Computed values

Within HSE06, Ba2FeUO6 [Fm-3m] is found to have a computed least direct gap of 3.95 eV. When GaO(OH) (α, Pnma) is measured, the optical gap is 5.27 eV (direct allowed transition, sol-gel dip-coated film on quartz, UV-VIS absorption). β-GaO(OH) was studied in HSE06, where its computed least direct gap equals 5.30 eV. Within HSE06, CsNdCdTe3 [Cmcm, No. 63] (remark: 4f levels left out) is found to have a computed least direct gap of 2.23 eV. benitoite-type KCaP3O9 was studied in HSE06, where its computed least direct gap equals 7.21 eV. Within HSE06, SbSOF9 [Pnma] is found to have a computed least direct gap of 7.22 eV. SbAsS3 [Pnma, No. 62] was studied in HSE06, where its computed least direct gap equals 2.02 eV. Ag2CdGeTe4 [I-4, No. 82] was studied in HSE06, where its computed least direct gap equals 0.78 eV and its computed band gap with spin-orbit coupling equals 0.54 eV. Within HSE06, Sr2IrO5 [Pnma, No. 62] is found to have a computed least direct gap of 1.98 eV. CsLiCl2 [P4/nmm, No. 129] was studied in HSE06, where its computed least direct gap equals 6.86 eV. Ca2Ge [Pnma] was studied in HSE06, where its computed least direct gap equals 0.74 eV and its computed band gap with spin-orbit coupling equals 0.73 eV. Within HSE06, CaY2Te2Se2 [P2/m, No. 10] is found to have a computed least direct gap of 1.77 eV. Within HSE06, half-Heusler LiZnP is found to have a computed least direct gap of 2.67 eV. Li2S2O7 [Pnma] was studied in HSE06, where its computed least direct gap equals 7.86 eV.